Formula	Symmetry	Theory	Remark	Result
Ac2GaAlO6	Fm-3m	r2SCAN	-	first-neighbor distance r(Al–O) 1.92 angstrom; first-neighbor distance r(Ga–O) 1.99 angstrom; first-neighbor distance r(Ac–O) 2.76 angstrom
PbCdO3	R-3	r²SCAN shifted to the HSE06 gap	-	calculated absorption onset energy minus bandgap 0.60 eV; E_onset (direct absorption, α = 10/μm) 2.46 eV; direct contribution to the absorption coefficient at 589 nm 6.1 per μm; ideal solar cell efficiency for a 0.5 μm thick absorber with direct absorption only 20.7 %
Sr3Ga8	Immm	r2SCAN	-	ρλ figure of merit along the worst transport axis 77.4 ×10⁻¹⁶ Ω m²
NaCaTaO4	Cmcm	r2SCAN	-	first-neighbor distance r(Ta–O) 1.83 angstrom; first-neighbor distance r(Na–O) 2.24 angstrom; first-neighbor distance r(Ca–O) 2.31 angstrom
LiAgUBr6	Pnn2	HSE06	-	max. abs. magnetic moment per U atom (within atomic spheres) 1.94 μ_B
Y2SnSe	R-3m	r²SCAN+rVV10	-	formation energy -1.47 eV/atom
Tl2CuZnF6	I4/mmm	r2SCAN	-	cell volume per atom 14.3 Å^3/atom
Cs3Bi2NpS6	C2/m	r²SCAN+rVV10	-	formation energy -1.27 eV/atom
MnRhIr3	Cm	r2SCAN	-	Ir–Ir nearest-neighbor distance 2.67 angstrom; first-neighbor distance r(Mn–Ir) 2.67 angstrom; first-neighbor distance r(Mn–Rh) 2.69 angstrom; first-neighbor distance r(Rh–Ir) 2.70 angstrom
La2IrZn	Amm2	r2SCAN	metallic, and in good metals electrons carry most of the heat	B/G 5.21; longitudinal wave speed c_L 2.78 km/s; shear-wave speed c_s 1.09 km/s; Debye-averaged speed of sound 1.23 km/s; T_Debye 124 K; κ_ph,min 0.32 W m-1 K-1
Ag3NiPd3O8	C2/m	r²SCAN+U	-	cell volume per atom 12.3 Å^3/atom
SrAg9Al2	I41/amd	r2SCAN	-	electron occupation of the 4d subshell per silver atom 9.8; band center ε_4d − E_F of occupied Ag states -5.11 eV; electron occupation of the 3p subshell per aluminum atom 2.7; band center ε_3p − E_F of occupied Al states -3.22 eV
Ca4MgNb3N8	R-3m	r2SCAN	-	spectral width of the hyperbolic regime 0.00 eV; mean imaginary part of the interband dielectric function from 800 to 2500 nm 1.2
BaCrRuP2	I-4m2	r2SCAN	-	electron occupation of the 5p subshell per barium atom 6.0; band center ε_5p − E_F of occupied Ba states -13.96 eV; electron occupation of the 3d subshell per chromium atom 5.2; band center ε_3d − E_F of occupied Cr states -2.30 eV; electron occupation of the 4d subshell per ruthenium atom 7.5; band center ε_4d − E_F of occupied Ru states -2.92 eV
Mg3MoO6	R-3	r2SCAN	-	B/G 2.03; longitudinal wave speed c_L 7.71 km/s; shear-wave speed c_s 4.20 km/s; Debye-averaged speed of sound 4.68 km/s; T_Debye 631 K; κ_ph,min 1.8 W m-1 K-1
KNaO	P4/nmm	r2SCAN	-	electron occupation of the 3p subshell per potassium atom 6.0; centre of gravity of the occupied K 3p states with respect to the top of the valence band -13.52 eV; electron occupation of the 2p subshell per oxygen atom 5.4; centre of gravity of the occupied O 2p states with respect to the top of the valence band -0.46 eV